Simulation summary

[r²SCAN] a-InGaZnO4, In atom (bonded to 6 O; to 5 O without the defect; 2.60 Å from the defect) at interstitial H (charge +1; as a hydroxyl; nearest metals In at 2.6 Å, In at 2.6 Å, In at 2.8 Å, Ga at 3.3 Å and In at 3.3 Å) (remark: not checked against measurements; a learned potential made the glass; without the cell's charged background, about 0.2 eV higher per unit of positive charge; with the core hole its sign may differ): In 1s XPS binding energy shift (initial-state approximation) referenced to the mean of all In sites in the defect-free film = 0.67 eV, In 1s binding energy shift in the initial-state approximation, relative to the same atom without the defect = 0.41 eV